Calculations on an Al atom occupying a Co lattice site in CoSi₂ in Fm-3m (chemical potentials bounded by the elemental phases or spontaneous vacancy formation, competing compounds not considered) with PBEsol on r²SCAN geometries (remark: not checked against measurements) yield an E_sol(Al), Co-rich, μ_Al = E_bulk(Al) of 2.57 eV and an E_sol(Al), Si-rich, μ_Al = E_bulk(Al) of 0.83 eV.
With DFT (r2SCAN), we obtain for interstitial F at the coincidence interface of tetragonal MoSi₂(110) with Ti-terminated TiN(111) (most stable solute position, Γ = 1/0.71 atoms/nm², 4:9 interface supercell, twisted by 0.1°, TiN lattice strained 0.9% and 0.6%) (remark: an idealized interface, with no sites tried inside the TiN) a nearest Ti neighbour distance from the F solute of 2.01 angstrom, a nearest Mo neighbour distance from the F solute of 2.08 angstrom, a nearest N neighbour distance from the F solute of 2.52 angstrom, a nearest Si neighbour distance from the F solute of 2.56 angstrom, a Bader charge of the fluorine solute of -0.82 e and a V_Voronoi of the F solute of 10.0 Å^3.
With r²SCAN-D4//ωB97X-D3(BJ), we obtain for the gas-phase dissociative ionization e⁻ + SiFClI2 → SiFClI + I⁺ + 2 e⁻ (remark: not checked against measurements) a thermochemical threshold at 0 K of 13.36 eV.
Calculations on Co in Fm-3m with r²SCAN on rescaled PBEsol geometries (remark: not checked against measurements) yield a bulk Sharvin conductance per unit area in the [011] direction at 300 K of 1.30 ×10¹⁵ S/m².
With r²SCAN+rVV10, we obtain for tetragonal (P42/nmc) Hf0.5Zr0.5O2 with uncompensated vacancies on 1.56% of the O sites (clamped to the polar phase's (001) plane at -2% biaxial strain, in its own lowest orientation, one quasi-random Hf16Zr16O63 cell) (remark: this method missed its lab check) an energy difference from the polar Pca2_1 film, E − E_film(Pca2_1) of 42.6 meV per formula unit.
With ωB97X-D3(BJ), we obtain for gaseous B(CF3) (name: (trifluoromethyl)boron) a B-C internuclear distance of 1.655 angstrom.
Calculations on gaseous HtBu-amd (name: N,N'-di-tert-butylacetamidine) with ωB97X-D3(BJ) yield a least positive Hirshfeld partial charge among the CH₃ groups of 0.00 e, a maximum Hirshfeld partial charge among the CH₃ groups of 0.05 e, a lowest Hirshfeld net atomic charge for carbon with no bonded hydrogen neighbour of 0.03 e, a max q_Hirshfeld(C not bonded to H) of 0.11 e, a Hirshfeld atomic charge of the N with no bonds to H of -0.22 e and a Hirshfeld partial charge on the NH unit of -0.02 e.
Calculations on decomposition of adsorbed CH₃C(O)₂CC(CH₂)O to adsorbed CH₃C(O)O and adsorbed CH₂C(C)O on the Mo(111) surface with r²SCAN+rVV10//rev-vdW-DF2 (remark: not checked against measurements) yield a ΔEr (each adsorbed species calculated separately) of -0.62 eV.
Calculations on Au in an interstitial position in GaN (total spin moment of 0 μB in the +1 charge state and 1 μB in the 0 charge state, with a metastable structure in the +1 charge state) with DD-r²SCAN (remark: such values missed their lab check) yield a vertical photoionisation energy for electron release from charge state 0 of 1.46 eV and an Eem^vert (h⁺ capture, initial q = 0) of 2.23 eV.
With detailed balance with unit sticking on rev-vdW-DF2, we obtain for SiBrI₃ on the Si-terminated (10-12) surface of NbSi₂ (remark: this method missed its lab check on binding energies) a log10(k_des/s⁻¹) at 200 °C of 8.3, a log10(k_des/s⁻¹) at 300 °C of 9.8 and a log10(k_des/s⁻¹) at 400 °C of 10.8.
Calculations on interstitial oxygen in amorphous indium gallium oxide (In:Ga = 1:2) (peroxide configuration when the defect charge is 0, one O coordinated to Ga at 1.88 and 2.12 Å, the other to Ga at 2.00 and 2.01 Å, Fermi energy at the conduction band edge, relative to ½O₂) with DFT (r2SCAN) (remark: a learned potential made the glass; not checked against measurements, and a related check on crystals missed; one site in one model; includes a lasting rearrangement of the glass) yield a charged-state formation energy (q = -2) of -1.77 eV.
With r²SCAN+rVV10, we obtain for the reaction C2H2(g) → C2H2* (addition to dangling bonds; one C atom bonds to the bare site) at a bare Si atom on otherwise H-covered (0001) surface of 4H-SiC (adjacent Si-H group, surface supercell of 0.98 nm²) (remark: this method missed its lab check on barriers) a barrier height referenced to the adsorbed state of 0.06 eV, a TS energy vs. separated reactants of -0.09 eV, an activation energy for the back reaction of 1.24 eV and an overall kinetic barrier (largest cumulative energy climb between any state and a later one) of 0.06 eV.
Calculations on Se on Si's site in diamond cubic Si in Fd-3m (net spin 1 μB at charge +1 and 0 μB at charge 0) with DD-r²SCAN yield a mass-weighted atomic displacement between the relaxed +1 and 0 charge states of 0.34 amu^½ Å and a maximum atomic displacement between charge states +1 and 0 of 0.02 angstrom.
Calculations on the aqueous cleavage of the Si-Si bond of SiH-Si under the dimer of a nine-atom cage cut from Si(100) and capped with H (a cluster model of silicon) by F⁻ (3 additional explicit water molecules, 1 M etchant, direct pathway without adduct formation) with LC-ωPBE-D3(BJ)/SMD//B3LYP-D4 (remark: this method missed its lab check) yield a free energy of activation ΔG_act (25 °C, max. rise from reactants or any prior minimum) of 138.9 kJ/mol and a log10 of the per-bond transition state theory rate in s⁻¹ at 25 °C in 1 M etchant of -11.5.
With RPBE, we obtain for a near-interface Si dangling bond with three O neighbours in SiO₂/Si(001) (model 2) (2.6 Å into the amorphous SiO2 from interface 1, total charge 0, reaction: Si-H + HF → Si-F + H2) (remark: one path at one site in one model; not checked against measurements) an activation energy of the forward reaction of 1.75 eV, a barrier height for the reverse reaction of 2.71 eV and a ΔE = E_final − E_initial of -0.96 eV.
Calculations on the reaction O-SiPh(OMe)2* + H2O → O-SiPh(OH)(OMe)* + MeOH (co-reactant's ligand exchange; following O-H* + SiPh(OMe)3 → O-SiPh(OMe)2* + MeOH; the grafted Si is bonded to one O of the surface) on amorphous SiO2 with 4.1 OH per nm² (1.45 nm² cell) with HSE06-D3(BJ)//r²SCAN+rVV10 (remark: r2SCAN+rVV10 missed its lab check on barriers; a higher saddle may lie on the way; one patch of a glass that a learned potential made) yield a barrier height referenced to the adsorbed state of 1.24 eV, a TS energy vs. separated reactants of 0.67 eV and a ΔE‡_rev (adsorbed products) of 0.77 eV.